Relaxed structures from a DFT study of interstitial Ni at the C core of the Frank partial of vacancy type in SiC (P63mc)

They can include metastable forms and reference structures, such as a clean host or a free molecule. Learned potentials proposed many of the starting structures, and made any amorphous part.

The defect in the dipole's cell (C360NiSi360), relaxed in r2SCAN:
721
Lattice="15.9459 -19.0004 0.0069 16.0182 19.0004 0.1043 0 0 12.3107" pbc="T T T"
C 15.936 -9.07 0.033
C 14.199 -6.49 0.048
C 5.351 4.986 0.04
Si 21.259 -10.86 0.053
C 21.25 -8.976 0.056
Si 19.471 -8.421 0.051
Si 24.8 -8.031 0.066
C 19.481 -6.535 0.072
Si 15.983 -5.926 0.067
Si 21.236 -5.857 0.076
C 16.034 -4.057 0.102
C 21.254 -3.992 0.095
C 10.721 -3.73 0.063
Si 17.796 -3.434 0.109
Si 12.557 -3.344 0.099
C 17.875 -1.562 0.148
C 8.984 2.879 0.119
Si 21.247 3.988 0.146
Si 16.029 4.055 0.15
C 10.692 5.612 0.116
Si 7.117 5.793 0.076
C 21.274 5.848 0.106
C 16.008 5.928 0.122
Si 12.458 6.376 0.119
Si 17.768 6.568 0.115
C 7.124 7.689 0.073
C 12.469 8.256 0.097
C 17.767 8.46 0.091
Si 10.663 8.693 0.089
Si 15.99 9.075 0.092
C 10.665 10.572 0.069
C 12.704 -1.518 0.182
Si 10.993 -0.882 0.223
Si 16.134 -0.935 0.157
Si 21.358 -0.911 0.15
C 16.121 0.93 0.187
Si 14.382 1.547 0.198
Si 19.537 1.552 0.219
C 14.291 3.408 0.158
C 19.49 3.421 0.154
Si 10.734 3.748 0.151
C 11.011 0.909 0.272
C 21.274 0.918 0.302
Si 9.165 0.98 0.352
C 25.258 0.462 1.347
C 8.009 -3.354 1.412
C 2.621 -2.911 1.449
Si 4.446 -2.324 1.431
C 4.41 -0.37 1.406
Si 0.783 0.326 1.43
Si 6.181 0.271 1.382
C 16.776 -16.749 1.478
C 18.611 -14.184 1.533
C 13.232 -14.038 1.504
Si 15.03 -13.486 1.518
C 15.042 -11.568 1.546
C 9.73 -11.104 1.518
Si 13.286 -10.824 1.538
C 7.946 -8.396 1.501
Si 11.517 -8.155 1.539
C 6.168 -5.688 1.479
Si 7.978 -5.248 1.465
Si 24.228 -1.101 1.54
C 30.89 -0.306 1.54
Si 27.184 0.532 1.481
C 6.322 2.391 1.506
Si 2.652 2.889 1.483
Si 20.386 -13.458 1.577
C 20.39 -11.545 1.593
Si 18.599 -10.975 1.571
C 18.594 -9.08 1.585
C 13.268 -8.934 1.555
C 23.926 -8.733 1.606
Si 16.827 -8.449 1.579
Si 22.119 -8.292 1.6
C 16.845 -6.561 1.603
C 22.119 -6.426 1.612
C 11.526 -6.276 1.555
Si 18.61 -5.93 1.614
Si 13.344 -5.836 1.589
Si 23.867 -5.704 1.603
C 18.648 -4.058 1.641
C 13.404 -3.988 1.634
C 23.845 -3.884 1.599
Si 15.186 -3.418 1.646
Si 20.397 -3.399 1.642
Si 9.825 -3.03 1.601
Si 25.498 -2.972 1.594
C 29.109 -2.932 1.569
C 27.364 2.52 1.565
Si 29.185 3.027 1.579
Si 8.044 3.339 1.642
Si 23.876 3.798 1.577
C 8.03 5.244 1.624
C 23.931 5.644 1.589
Si 25.753 6 1.602
Si 9.779 6.109 1.647
Si 20.413 6.505 1.643
C 9.797 7.992 1.629
Si 7.983 8.391 1.612
C 15.122 8.421 1.635
C 20.416 8.386 1.622
Si 23.993 8.716 1.609
Si 13.329 8.942 1.632
Si 18.654 9.073 1.626
C 13.32 10.842 1.61
C 18.641 10.971 1.607
Si 11.512 11.303 1.605
Si 22.203 11.404 1.603
Si 16.857 11.629 1.605
C 11.497 13.218 1.592
C 16.839 13.551 1.585
Si 13.217 14.089 1.583
Si 18.636 14.165 1.578
Si 14.969 16.754 1.557
C 15.282 -1.554 1.694
C 20.491 -1.54 1.683
Si 13.554 -0.918 1.717
Si 18.732 -0.935 1.691
C 13.557 0.924 1.743
C 18.694 0.929 1.748
Si 16.955 1.562 1.726
C 11.677 3.318 1.7
C 16.893 3.438 1.692
C 22.091 3.359 1.689
Si 13.407 3.987 1.692
Si 18.639 4.054 1.689
C 13.371 5.84 1.662
C 18.639 5.93 1.657
Si 15.124 6.534 1.658
C 9.95 -1.198 1.789
Si 11.81 1.5 1.784
Si 22.166 1.515 1.88
C 8.754 -0.091 2.014
C 7.283 -0.58 2.575
Si 24.477 1.275 2.832
Si 7.18 -2.53 2.891
C 14.037 -16.691 3.01
Si 15.868 -16.095 3.023
Si 12.38 -13.299 3.047
Si 8.85 -7.861 3.041
C 8.839 -5.966 3.019
Si 5.314 -4.959 3.009
C 5.344 -3.012 2.972
C 1.69 -0.325 2.972
C 28.057 -0.269 3.043
Si 3.514 0.31 2.956
C 3.571 2.247 3.017
C 15.909 -14.17 3.055
Si 17.706 -13.547 3.073
C 17.713 -11.628 3.101
C 12.383 -11.387 3.072
Si 15.94 -10.965 3.092
Si 21.261 -10.862 3.134
Si 10.637 -10.575 3.061
C 15.936 -9.071 3.11
C 21.253 -8.979 3.136
C 10.602 -8.686 3.07
Si 14.18 -8.367 3.101
Si 19.473 -8.423 3.13
Si 24.8 -8.032 3.145
C 14.2 -6.491 3.125
C 24.802 -6.162 3.141
Si 15.984 -5.927 3.145
Si 10.667 -5.582 3.092
Si 26.523 -5.264 3.137
C 10.716 -3.719 3.138
Si 22.992 -3.311 3.137
C 26.494 -3.334 3.13
Si 28.157 -2.332 3.103
C 23.156 -1.416 3.111
Si 29.956 0.356 3.077
Si 5.381 2.952 3.053
C 24.696 3.092 3.095
Si 26.542 3.324 3.114
C 5.369 4.905 3.098
C 26.6 5.245 3.137
Si 23.073 6.325 3.139
C 7.124 7.67 3.148
C 23.075 8.198 3.145
C 10.664 10.568 3.146
C 21.304 10.84 3.144
C 15.974 10.979 3.148
Si 14.175 11.552 3.144
Si 19.538 11.58 3.142
C 14.147 13.494 3.125
C 19.528 13.501 3.122
Si 15.928 14.185 3.12
C 15.899 16.115 3.1
Si 17.72 16.747 3.091
C 19.482 -6.537 3.15
Si 21.237 -5.857 3.154
C 16.035 -4.058 3.179
C 21.254 -3.992 3.172
Si 17.797 -3.434 3.186
Si 12.554 -3.341 3.175
C 17.875 -1.562 3.225
Si 16.135 -0.934 3.234
Si 21.359 -0.911 3.227
C 8.985 2.866 3.199
C 14.291 3.409 3.235
C 19.491 3.421 3.232
Si 10.732 3.746 3.227
Si 21.247 3.988 3.223
Si 16.029 4.055 3.227
C 10.688 5.606 3.193
Si 7.114 5.764 3.153
C 21.274 5.848 3.184
C 16.009 5.928 3.2
Si 12.457 6.375 3.196
Si 17.768 6.569 3.193
C 12.468 8.254 3.175
C 17.767 8.461 3.169
Si 10.66 8.686 3.166
Si 21.32 8.95 3.156
Si 15.991 9.076 3.169
C 12.693 -1.515 3.255
Si 10.98 -0.878 3.297
C 16.121 0.93 3.264
Si 14.382 1.549 3.273
Si 19.537 1.552 3.297
C 11.035 0.912 3.352
C 21.274 0.918 3.379
Si 9.216 1.016 3.442
Si 6.335 0.242 4.308
C 4.477 -0.355 4.436
C 25.258 0.462 4.424
Si 7.976 -5.236 4.536
C 8.002 -3.327 4.475
C 2.626 -2.904 4.526
Si 4.455 -2.31 4.501
Si 0.771 0.325 4.516
C 16.775 -16.75 4.558
C 18.612 -14.19 4.61
C 13.231 -14.038 4.582
Si 15.028 -13.487 4.597
Si 20.4 -13.498 4.643
C 15.04 -11.569 4.624
C 9.73 -11.104 4.596
Si 18.605 -10.986 4.647
Si 13.285 -10.824 4.616
C 13.268 -8.934 4.632
C 7.945 -8.397 4.577
Si 11.517 -8.154 4.615
C 11.527 -6.274 4.63
C 6.168 -5.683 4.554
C 29.109 -2.933 4.647
Si 24.228 -1.101 4.618
C 30.883 -0.306 4.623
Si 27.183 0.532 4.559
C 6.337 2.301 4.567
C 27.363 2.52 4.643
Si 2.654 2.888 4.564
Si 14.968 16.754 4.636
C 20.398 -11.571 4.662
C 18.598 -9.088 4.662
C 23.926 -8.739 4.682
Si 16.83 -8.452 4.656
Si 22.121 -8.293 4.678
C 16.847 -6.564 4.68
C 22.12 -6.427 4.69
Si 18.612 -5.931 4.692
Si 13.345 -5.836 4.665
Si 23.868 -5.704 4.68
C 18.649 -4.059 4.718
C 13.405 -3.987 4.708
C 23.845 -3.884 4.677
Si 15.187 -3.418 4.722
Si 20.398 -3.399 4.719
Si 9.822 -3.019 4.676
Si 25.498 -2.972 4.672
Si 29.185 3.026 4.658
Si 8.036 3.312 4.714
Si 23.875 3.798 4.655
C 8.026 5.224 4.7
C 23.931 5.644 4.666
C 13.37 5.84 4.739
C 18.639 5.929 4.735
Si 25.752 6 4.68
Si 9.776 6.1 4.725
Si 15.124 6.534 4.735
Si 20.413 6.505 4.72
C 9.796 7.985 4.707
Si 7.982 8.383 4.688
C 15.122 8.421 4.712
C 20.416 8.386 4.699
Si 23.993 8.715 4.686
Si 13.329 8.941 4.709
Si 18.654 9.073 4.703
C 13.32 10.842 4.687
C 18.641 10.972 4.685
Si 11.512 11.301 4.682
Si 22.204 11.406 4.68
Si 16.858 11.63 4.683
C 11.497 13.217 4.669
C 16.842 13.554 4.663
Si 13.218 14.088 4.661
Si 18.639 14.169 4.656
C 15.28 -1.554 4.769
C 20.492 -1.54 4.76
Si 13.552 -0.918 4.791
Si 18.733 -0.935 4.768
C 13.564 0.925 4.822
C 18.694 0.929 4.825
Si 16.956 1.562 4.802
C 11.676 3.319 4.777
C 16.893 3.438 4.77
C 22.091 3.359 4.767
Si 13.407 3.988 4.769
Si 18.639 4.054 4.766
C 9.951 -1.186 4.865
Si 11.823 1.502 4.867
Si 22.165 1.515 4.958
C 8.763 -0.071 5.092
C 7.285 -0.564 5.659
Si 24.477 1.275 5.91
C 5.35 -3.01 6.046
Si 7.186 -2.522 5.968
C 1.711 -0.324 6.04
Si 3.556 0.309 6.008
C 14.037 -16.691 6.089
Si 15.87 -16.095 6.102
C 15.91 -14.17 6.132
Si 12.38 -13.299 6.125
C 12.383 -11.387 6.15
Si 10.637 -10.575 6.138
C 10.603 -8.686 6.146
Si 8.851 -7.863 6.114
C 8.841 -5.967 6.088
Si 5.317 -4.957 6.086
C 28.056 -0.269 6.121
C 3.582 2.242 6.092
Si 5.399 2.919 6.126
Si 17.708 -13.55 6.151
C 17.714 -11.631 6.178
Si 15.941 -10.967 6.169
Si 21.263 -10.869 6.205
C 15.937 -9.072 6.188
C 21.254 -8.983 6.21
Si 14.18 -8.368 6.178
Si 19.474 -8.425 6.207
Si 24.801 -8.033 6.221
C 14.201 -6.491 6.201
C 19.483 -6.539 6.228
C 24.802 -6.163 6.218
Si 15.985 -5.928 6.221
Si 21.237 -5.858 6.231
Si 10.669 -5.582 6.165
Si 26.523 -5.264 6.214
C 10.718 -3.718 6.208
Si 12.557 -3.342 6.249
Si 22.992 -3.311 6.215
C 26.493 -3.335 6.207
Si 28.157 -2.332 6.181
C 23.155 -1.415 6.189
Si 29.953 0.356 6.157
C 24.696 3.092 6.173
Si 26.541 3.324 6.192
C 5.379 4.884 6.17
C 26.6 5.245 6.215
Si 7.117 5.754 6.229
Si 23.072 6.325 6.217
C 7.126 7.663 6.224
C 23.075 8.198 6.223
C 17.767 8.46 6.246
Si 10.66 8.684 6.244
Si 21.32 8.949 6.233
Si 15.991 9.076 6.246
C 10.664 10.567 6.222
C 21.304 10.839 6.22
C 15.974 10.98 6.225
Si 14.175 11.552 6.221
Si 19.539 11.581 6.22
C 14.148 13.494 6.202
C 19.531 13.502 6.199
Si 15.929 14.186 6.198
C 15.902 16.116 6.177
Si 17.725 16.749 6.167
C 16.036 -4.058 6.255
C 21.254 -3.993 6.25
Si 17.798 -3.434 6.263
C 17.877 -1.562 6.301
C 12.697 -1.516 6.33
Si 16.137 -0.934 6.308
Si 21.358 -0.911 6.305
C 16.124 0.93 6.341
C 8.984 2.863 6.278
C 14.291 3.409 6.313
C 19.49 3.421 6.31
Si 10.731 3.745 6.306
Si 21.246 3.988 6.301
Si 16.03 4.055 6.305
C 10.687 5.605 6.271
C 21.274 5.848 6.261
C 16.009 5.928 6.277
Si 12.456 6.374 6.274
Si 17.768 6.568 6.27
C 12.467 8.254 6.252
Si 10.986 -0.877 6.374
C 11.041 0.912 6.431
Si 14.387 1.549 6.352
Si 19.537 1.552 6.374
C 21.274 0.918 6.457
Si 9.222 1.017 6.526
Si 6.35 0.228 7.342
C 8.017 -3.358 7.537
C 4.491 -0.362 7.503
C 25.257 0.462 7.503
C 16.782 -16.751 7.635
C 6.171 -5.69 7.63
Si 7.982 -5.254 7.607
C 2.629 -2.906 7.603
Si 4.459 -2.317 7.574
Si 0.783 0.325 7.588
Si 27.183 0.532 7.637
Si 2.667 2.881 7.643
C 18.616 -14.193 7.686
C 13.231 -14.038 7.66
Si 15.029 -13.486 7.674
Si 20.401 -13.491 7.71
C 15.041 -11.569 7.702
C 20.396 -11.565 7.73
C 9.73 -11.104 7.673
Si 18.604 -10.983 7.721
Si 13.286 -10.824 7.693
C 18.597 -9.086 7.739
C 13.268 -8.934 7.709
Si 16.83 -8.451 7.733
C 7.947 -8.398 7.654
Si 11.518 -8.156 7.69
C 11.528 -6.277 7.703
Si 13.346 -5.837 7.741
Si 25.498 -2.972 7.749
C 29.109 -2.932 7.724
Si 24.228 -1.101 7.695
C 30.889 -0.306 7.697
C 6.349 2.289 7.657
C 27.363 2.52 7.721
Si 29.185 3.027 7.735
Si 23.875 3.798 7.733
C 23.931 5.644 7.744
C 11.497 13.218 7.746
C 16.842 13.553 7.74
Si 13.218 14.089 7.738
Si 18.64 14.167 7.734
Si 14.97 16.754 7.713
C 23.927 -8.736 7.758
Si 22.12 -8.294 7.754
C 16.846 -6.563 7.758
C 22.12 -6.427 7.767
Si 18.611 -5.93 7.769
Si 23.867 -5.704 7.757
C 18.648 -4.059 7.796
C 13.408 -3.989 7.782
C 23.845 -3.884 7.754
Si 15.189 -3.418 7.798
Si 20.397 -3.399 7.797
Si 9.833 -3.03 7.751
C 15.287 -1.554 7.843
C 20.492 -1.54 7.838
Si 18.732 -0.935 7.846
Si 8.039 3.309 7.799
C 16.893 3.438 7.847
C 22.09 3.359 7.844
Si 13.407 3.988 7.847
Si 18.639 4.054 7.844
C 8.029 5.225 7.78
C 13.371 5.84 7.816
C 18.639 5.929 7.812
Si 25.752 6 7.758
Si 9.777 6.101 7.804
Si 15.124 6.534 7.812
Si 20.413 6.505 7.798
C 9.797 7.987 7.786
Si 7.983 8.386 7.763
C 15.123 8.421 7.789
C 20.416 8.386 7.777
Si 23.993 8.715 7.763
Si 13.329 8.941 7.786
Si 18.654 9.072 7.78
C 13.32 10.842 7.764
C 18.641 10.971 7.762
Si 11.512 11.303 7.758
Si 22.204 11.402 7.756
Si 16.858 11.629 7.76
C 9.965 -1.196 7.94
Si 13.562 -0.918 7.864
C 13.568 0.925 7.899
C 18.694 0.929 7.903
Si 11.827 1.504 7.946
Si 16.955 1.562 7.882
C 11.676 3.32 7.856
Si 22.165 1.515 8.035
C 8.771 -0.095 8.162
C 7.302 -0.653 8.646
Si 7.202 -2.586 9.028
Si 24.476 1.275 8.988
C 5.35 -3.032 9.12
C 1.715 -0.327 9.115
Si 3.562 0.296 9.075
C 14.039 -16.691 9.165
Si 15.871 -16.095 9.176
C 15.912 -14.169 9.208
Si 17.711 -13.547 9.225
Si 12.381 -13.299 9.202
C 12.384 -11.387 9.227
Si 15.942 -10.965 9.246
Si 10.638 -10.575 9.215
C 10.604 -8.687 9.224
Si 8.852 -7.865 9.192
C 8.844 -5.973 9.166
Si 10.672 -5.59 9.241
Si 5.317 -4.973 9.162
C 28.058 -0.269 9.198
Si 29.958 0.357 9.233
C 3.596 2.235 9.177
Si 5.411 2.952 9.213
C 5.371 4.921 9.233
Si 17.725 16.743 9.244
C 17.716 -11.628 9.253
Si 21.261 -10.863 9.278
C 15.936 -9.071 9.265
C 21.252 -8.978 9.287
Si 14.18 -8.367 9.256
Si 19.472 -8.422 9.284
Si 24.8 -8.032 9.298
C 14.199 -6.49 9.28
C 19.481 -6.537 9.305
C 24.802 -6.161 9.295
Si 15.984 -5.927 9.299
Si 21.237 -5.857 9.309
Si 26.523 -5.264 9.291
C 16.034 -4.057 9.334
C 21.254 -3.992 9.328
C 10.729 -3.732 9.281
Si 17.796 -3.434 9.341
Si 12.563 -3.346 9.325
Si 22.992 -3.311 9.292
C 26.494 -3.334 9.285
Si 28.158 -2.332 9.258
C 23.155 -1.416 9.266
C 24.696 3.093 9.251
Si 26.541 3.324 9.269
C 26.6 5.245 9.293
Si 7.115 5.777 9.301
C 21.274 5.848 9.339
Si 23.073 6.325 9.295
Si 17.768 6.568 9.348
C 7.124 7.679 9.298
C 23.076 8.198 9.301
C 12.469 8.255 9.329
C 17.767 8.46 9.324
Si 10.663 8.691 9.32
Si 21.321 8.949 9.311
Si 15.99 9.075 9.323
C 10.665 10.571 9.299
C 21.305 10.838 9.299
C 15.974 10.978 9.302
Si 14.175 11.551 9.299
Si 19.538 11.576 9.297
C 14.147 13.493 9.279
C 19.528 13.495 9.277
Si 15.928 14.184 9.275
C 15.901 16.115 9.254
C 17.875 -1.562 9.38
C 12.717 -1.521 9.4
Si 11.014 -0.883 9.44
Si 16.135 -0.935 9.388
Si 21.358 -0.911 9.383
C 16.122 0.93 9.421
Si 14.384 1.548 9.432
C 8.983 2.867 9.369
C 14.291 3.408 9.391
C 19.49 3.421 9.387
Si 10.731 3.746 9.386
Si 21.246 3.988 9.379
Si 16.029 4.055 9.383
C 10.69 5.609 9.35
C 16.008 5.928 9.355
Si 12.458 6.375 9.351
C 11.042 0.908 9.499
C 21.274 0.918 9.535
Si 19.537 1.552 9.452
Si 9.219 1.006 9.605
Si 6.345 -0.19 10.288
C 8.028 -3.365 10.625
C 4.459 -0.449 10.562
C 25.258 0.462 10.58
C 16.78 -16.749 10.709
C 13.232 -14.038 10.737
C 7.947 -8.397 10.733
C 6.172 -5.687 10.711
Si 7.986 -5.255 10.689
C 2.612 -2.932 10.681
Si 4.435 -2.368 10.654
Si 0.788 0.326 10.663
Si 27.184 0.532 10.714
Si 2.661 2.888 10.712
C 18.616 -14.186 10.761
Si 15.03 -13.486 10.751
Si 20.398 -13.473 10.784
C 15.042 -11.568 10.779
C 20.396 -11.553 10.809
C 9.731 -11.104 10.751
Si 18.603 -10.979 10.799
Si 13.286 -10.824 10.771
C 18.596 -9.082 10.817
C 13.268 -8.934 10.787
C 23.926 -8.733 10.836
Si 16.828 -8.45 10.811
Si 22.118 -8.292 10.832
Si 11.517 -8.156 10.77
C 16.845 -6.562 10.836
C 22.119 -6.426 10.845
C 11.526 -6.276 10.785
Si 18.61 -5.929 10.847
Si 13.344 -5.836 10.821
Si 23.867 -5.704 10.835
C 23.845 -3.884 10.832
Si 9.851 -3.049 10.824
Si 25.498 -2.972 10.827
C 29.11 -2.932 10.801
Si 24.228 -1.101 10.773
C 30.892 -0.305 10.774
C 27.364 2.521 10.798
C 6.34 2.66 10.782
Si 29.185 3.027 10.812
Si 23.875 3.798 10.811
C 23.931 5.644 10.822
Si 25.753 6 10.835
Si 7.984 8.392 10.841
Si 23.994 8.716 10.841
C 13.32 10.842 10.842
C 18.641 10.97 10.841
Si 11.512 11.303 10.836
Si 22.204 11.404 10.836
Si 16.855 11.625 10.838
C 11.497 13.218 10.824
C 16.836 13.545 10.818
Si 13.218 14.089 10.815
Si 18.631 14.153 10.812
Si 14.971 16.755 10.79
C 18.648 -4.058 10.874
C 13.404 -3.988 10.865
Si 15.187 -3.418 10.878
Si 20.397 -3.399 10.875
C 15.282 -1.554 10.926
C 20.491 -1.54 10.916
Si 13.554 -0.92 10.948
Si 18.732 -0.935 10.924
C 11.676 3.317 10.934
Si 8.052 3.421 10.873
C 16.893 3.438 10.925
C 22.091 3.359 10.922
Si 13.406 3.987 10.925
Si 18.639 4.054 10.922
C 8.054 5.298 10.857
C 13.37 5.84 10.895
C 18.639 5.929 10.89
Si 9.788 6.128 10.881
Si 15.124 6.534 10.89
Si 20.413 6.505 10.876
C 9.803 8.004 10.863
C 15.123 8.421 10.867
C 20.416 8.386 10.855
Si 13.329 8.942 10.864
Si 18.654 9.072 10.859
C 10.035 -1.23 10.997
C 13.559 0.922 10.979
C 18.694 0.929 10.981
Si 11.813 1.498 11.024
Si 16.955 1.562 10.96
Si 22.165 1.515 11.113
C 8.839 -0.183 11.18
C 7.447 -0.744 11.636
Ni 6.808 1.147 11.879
Si 7.219 -2.565 12.134
Si 24.477 1.275 12.065
C 14.039 -16.691 12.242
Si 5.318 -4.961 12.245
C 5.354 -3.01 12.208
C 1.724 -0.323 12.19
Si 3.579 0.312 12.158
C 3.582 2.262 12.246
Si 15.87 -16.094 12.253
C 15.912 -14.169 12.286
Si 17.71 -13.545 12.304
Si 12.381 -13.299 12.28
C 17.717 -11.625 12.332
C 12.384 -11.386 12.305
Si 15.941 -10.965 12.324
Si 10.637 -10.575 12.294
C 10.603 -8.686 12.303
Si 14.179 -8.367 12.334
Si 8.851 -7.863 12.273
C 8.84 -5.969 12.252
Si 10.669 -5.589 12.326
Si 28.158 -2.332 12.335
C 23.156 -1.416 12.344
C 28.058 -0.269 12.275
Si 29.958 0.357 12.309
Si 5.349 3.074 12.294
C 24.696 3.093 12.328
Si 26.542 3.324 12.347
C 15.901 16.116 12.332
Si 17.725 16.745 12.321
C 24.802 -6.161 12.373
Si 26.523 -5.264 12.37
Si 22.992 -3.311 12.37
C 26.494 -3.334 12.363
C 26.6 5.245 12.37
Si 23.073 6.325 12.372
C 23.076 8.198 12.379
Si 21.32 8.949 12.389
C 21.304 10.838 12.377
C 15.973 10.977 12.382
Si 14.174 11.552 12.377
Si 19.539 11.578 12.376
C 14.147 13.494 12.358
C 19.53 13.499 12.355
Si 15.927 14.184 12.353
